Calculated properties

With rev-vdW-DF2, we obtain for CN/Ti5Si3(0001), Si/Ti-terminated surface (in-plane cell area 1.44 nm²) (remark: the surface itself rearranges; the program warned about an electronic state) an electron work function at a surface coverage of 5.6 nm⁻² of 5.63 eV, an average QTAIM (Bader) charge per adsorbate at 5.6 nm⁻² of -1.73 e, an electron work function at a surface coverage of 11.1 nm⁻² of 6.59 eV and an average QTAIM (Bader) charge per adsorbate at 11.1 nm⁻² of -1.57 e.

With rev-vdW-DF2, we obtain for an adlayer of tmm on Ru(10-15) (1.35 nm² cell, tmm: trimethylenemethane) an electron work function at a surface coverage of 3.7 nm⁻² of 4.03 eV and an average QTAIM (Bader) charge per adsorbate at 3.7 nm⁻² of -0.50 e.

Calculations on an adsorbed Cp layer on the Si-terminated TaSi2(10-12) surface (in-plane cell area 2.04 nm²) with rev-vdW-DF2 yield an electron work function at a surface coverage of 0.5 nm⁻² of 4.59 eV, an average QTAIM (Bader) charge per adsorbate at 0.5 nm⁻² of -0.65 e, an electron work function at a surface coverage of 1.0 nm⁻² of 4.29 eV, an average QTAIM (Bader) charge per adsorbate at 1.0 nm⁻² of -0.67 e, an electron work function at a surface coverage of 1.5 nm⁻² of 4.12 eV and an average QTAIM (Bader) charge per adsorbate at 1.5 nm⁻² of -0.82 e.

With r2SCAN+rVV10, we obtain for a pseudomorphic W overlayer on single-layer WS2 (2 atomic layers thick) a work function of 4.08 eV, a nearest-neighbour distance between first-layer atoms and substrate S atoms of 2.54 Å, a Bader charge q per atom, first atomic layer of 0.22 e, a top-layer spin magnetic moment per atom (Hirshfeld, absolute value) of 0.00 Bohr magnetons and a d-band center of the top layer relative to the Fermi level of 0.26 eV.

Calculations on CN-covered Al-terminated Al3Ti(110) (in-plane cell area 1.4 nm²) with rev-vdW-DF2 (remark: the surface itself rearranges; at best metastable in rev-vdW-DF2; may be far too high, as forms that rebuild the surface were set aside) yield an electron work function at a surface coverage of 10.0 nm⁻² of 4.75 eV.

Calculations on a free-standing [100] nanowire (d = 1.68 nm) of Ir (Fm-3m) (60 atoms/cell) with r²SCAN (remark: this method missed its lab check on elements' work functions) yield a work function of 5.25 eV.

Calculations on initially bare Ag(100), after adsorbing 0.8 Cl per nm² (1.33 nm² cell) with r2SCAN+rVV10 (remark: this method missed its lab check on level shifts) yield a work function of 4.53 eV and a Φ(modified) − Φ(unmodified) of 0.25 eV.

Calculations on pseudomorphic Cu on Mo(100) (3 monolayers) with r2SCAN+rVV10 (remark: the slab's magnetism may be an artefact) yield a work function of 4.66 eV, a nearest-neighbour distance between first-layer atoms and substrate Mo atoms of 2.65 Å, a Bader charge q per atom, first atomic layer of -0.23 e, a top-layer spin magnetic moment per atom (Hirshfeld, absolute value) of 0.00 Bohr magnetons and a d-band center of the top layer relative to the Fermi level of -2.05 eV.

Calculations on a freestanding 0.48 nm (100) film of W (Im-3m) (thickness of 3 atomic planes) with PBEsol on rescaled r2SCAN geometries (remark: this method missed its lab check on elements' work functions) yield a work function of 4.22 eV.

Calculations on CHC-covered Al-terminated Al3Ta(110) (in-plane cell area 1.4 nm²) with rev-vdW-DF2 (remark: the surface itself rearranges; a forced packing, past saturation) yield an electron work function at a surface coverage of 12.9 nm⁻² of 2.28 eV and an average QTAIM (Bader) charge per adsorbate at 12.9 nm⁻² of -1.52 e.

With GGA-PBEsol, we obtain for a freestanding 2.97 nm (0001) film of Co (P6_3/mmc) (thickness of 15 atomic planes) (remark: this method missed its lab check on elements' work functions) a work function of 5.12 eV.

Calculations on an adlayer of chd on Al-terminated RuAl(100) (1.07 nm² cell, chd: 1,3-cyclohexadiene) with rev-vdW-DF2 (remark: a forced packing, past saturation) yield an electron work function at a surface coverage of 3.7 nm⁻² of 4.32 eV and an average QTAIM (Bader) charge per adsorbate at 3.7 nm⁻² of -1.39 e.

Calculations on a free-standing [001] nanowire (d = 0.76 nm) of Pt1 Si1 (Pnma) (18-atom Pt9Si9 repeat unit) with PBEsol on rescaled r2SCAN geometries (remark: this method missed its lab check on elements' work functions; partly reconstructed from the ideal cut; counted from a Fermi level inside its gap) yield a work function of 4.71 eV.

Calculations on Li single atom on pristine 1H-phase TaS2 monolayer, free-standing (as-landed position, N_sheet = 48 with PBC) with rev-vdW-DF2 yield a φ on the metal-atom side of 5.40 eV.

Calculations on a freestanding 0.61 nm (110) film of Al1 Ni1 (Pm-3m) (thickness: 3 atomic layers, adsorbate: H (ordered, top side only), coverage: 8.6 atoms/nm²) with RPBE on rescaled r2SCAN geometries (remark: this method missed its lab check on elements' work functions) yield an electron work function W, mean of the top and bottom sides of 4.46 eV.

With r2SCAN+rVV10, we obtain for pseudomorphic platinum on a bare TaC (100) surface (overlayer coverage Θ = 1 monolayer) a work function of 4.92 eV, a nearest-neighbour distance between first-layer atoms and substrate C atoms of 1.98 Å, a Bader charge q per atom, first atomic layer of -0.40 e, a top-layer spin magnetic moment per atom (Hirshfeld, absolute value) of 0.00 Bohr magnetons and a d-band center of the top layer relative to the Fermi level of -2.58 eV.

With r2SCAN+rVV10, we obtain for an Al(111) substrate with a pseudomorphic Os coating (3 atomic layers thick) a work function of 5.47 eV, a nearest-neighbour distance between first-layer atoms and substrate Al atoms of 2.63 Å, a top-layer spin magnetic moment per atom (Hirshfeld, absolute value) of 0.00 Bohr magnetons and a d-band center of the top layer relative to the Fermi level of -1.71 eV.

With RPBE on rescaled r2SCAN geometries, we obtain for a freestanding 1.17 nm (010) film of Ni1 Si1 (Pnma) (thickness: 7 atomic layers, adsorbate: H (ordered, top side only), coverage: 3.5 atoms/nm²) (remark: this method missed its lab check on elements' work functions) an electron work function W, mean of the top and bottom sides of 4.61 eV.

With rev-vdW-DF2, we obtain for an adlayer of N(CH3)2 on Si-terminated tetragonal WSi2(112) (1.24 nm² cell) an electron work function at a surface coverage of 3.2 nm⁻² of 3.76 eV, an average QTAIM (Bader) charge per adsorbate at 3.2 nm⁻² of -0.75 e, an electron work function at a surface coverage of 4.0 nm⁻² of 3.69 eV, an average QTAIM (Bader) charge per adsorbate at 4.0 nm⁻² of -0.75 e, an electron work function at a surface coverage of 4.8 nm⁻² of 3.66 eV and an average QTAIM (Bader) charge per adsorbate at 4.8 nm⁻² of -0.75 e.

With r2SCAN+rVV10, we obtain for pseudomorphic Rh on bare WC(0001), ending in W (1 monolayer) a work function of 3.71 eV, a nearest-neighbour distance between first-layer atoms and substrate W atoms of 2.60 Å, a Bader charge q per atom, first atomic layer of -0.47 e, a top-layer spin magnetic moment per atom (Hirshfeld, absolute value) of 0.00 Bohr magnetons and a d-band center of the top layer relative to the Fermi level of -1.96 eV.

With r²SCAN, we obtain for a free-standing [2-1-10] nanowire (d = 0.48 nm) of Mo1 P1 (P-6m2) (4-atom Mo2P2 repeat unit) (remark: this method missed its lab check on elements' work functions) a work function of 4.46 eV.

With r2SCAN+rVV10, we obtain for an V(100) substrate with a pseudomorphic Rh coating (2 atomic layers thick) (remark: the slab's magnetism may be an artefact) a work function of 4.66 eV, a shortest adlayer–V(substrate) interatomic distance, first adlayer of 2.53 Å, a Bader charge q per atom, first atomic layer of -0.66 e, a top-layer spin magnetic moment per atom (Hirshfeld, absolute value) of 1.28 Bohr magnetons and a d-band center of the top layer relative to the Fermi level of -1.59 eV.

Calculations on an adlayer of atomic I on Si-terminated tetragonal MoSi2(112) (1.24 nm² cell) with rev-vdW-DF2 yield an electron work function at a surface coverage of 0.8 nm⁻² of 4.85 eV, an average QTAIM (Bader) charge per adsorbate at 0.8 nm⁻² of -0.46 e, an electron work function at a surface coverage of 1.6 nm⁻² of 5.05 eV, an average QTAIM (Bader) charge per adsorbate at 1.6 nm⁻² of -0.45 e, an electron work function at a surface coverage of 3.2 nm⁻² of 5.29 eV and an average QTAIM (Bader) charge per adsorbate at 3.2 nm⁻² of -0.43 e.

Calculations on a free-standing [100] nanowire (d = 1.04 nm) of Co1 Si2 (Fm-3m) (36-atom Co12Si24 repeat unit) with RPBE on rescaled r2SCAN geometries (remark: this method missed its lab check on elements' work functions) yield a work function of 4.41 eV.